Computed values

Calculations on tetragonal CaNiPtGe2 [I-4m2, tetragonal] with r²SCAN yield an unscreened Drude plasma energy of 5.03 eV, a minimum unscreened plasma energy over polarizations of 4.98 eV, a lowest plasmon energy of 15.58 eV, a plasmonic quality factor −ε1/ε2 at 633 nm of 0.29, a solar absorptance at zero transmittance of 41 % and a VLT (10 nm film) of 42 %.
With r²SCAN, we obtain for tetragonal TiCoRuZn [P4mm, tetragonal] a bulk modulus B0 of 179 GPa.